{"formula": "quartz (silicon(IV) oxide)", "sg": "P3221, #154", "case": "(C_O–Cu_i) defect complex, total magnetization (μB): 1 for q = -2, 0 for q = -3, metastable minimum for q = -3", "xc": "HISS", "remark": "one charge is never the lowest (negative U); an unsure charge correction; such barriers missed their lab check, and real ones can be far lower", "classical barrier for electron capture at charge state -2 (configuration-coordinate diagram) [eV]": 0.13, "Marcus electron-capture barrier, q = -2 [eV]": 0.10}
{"formula": "Sb diffusing along the (11-21)[1-100] STGB of hcp Ru", "xc": "DFT (PBEsol)", "remark": "the same calculation in r2SCAN missed its lab check", "Sb–V pair migration energy along [1-100] (Ru sites) [eV]": 1.97, "Sb–V pair migration energy along [11-2-6] (Ru sites) [eV]": 1.97}